{"formula": "beta-N₄Si₃", "case": "vacancy-Mg pair (V(N)–Mg(Si)), charge -2, spin 1/2, on the N site with 3 Si at a mean 1.73 Å, about Cs symmetry, nucleus: N with 2 Si at 1.66 Å and 1 Mg at 2.00 Å, 3.05 Å from the atom with the most spin", "xc": "DD-PBE0 on HSE06 geometries", "remark": "the sign means little, as η is near 1", "quadrupole coupling eQVzz/h of ¹⁴N [MHz]": -1.56}